DFT results

When Cs2MgHfO4 (space group I-4) is calculated with DFT (r2SCAN), the net magnetic moment μ is 0.00 Bohr magnetons per atom. We ran r2SCAN+rVV10 on Al1 Bi1 Po1 (space group R-3m, rhombohedral) and found that its net magnetic moment μ is 0.00 Bohr magnetons per atom. When Co1 F5 Li3 (space group P21, monoclinic) is calculated with r2SCAN+U, the net magnetic moment μ is 0.00 Bohr magnetons per atom. We ran r2SCAN+rVV10 on B6 O13 Zn4 (space group I-43m, cubic) and found that its net magnetic moment μ is 0.00 Bohr magnetons per atom.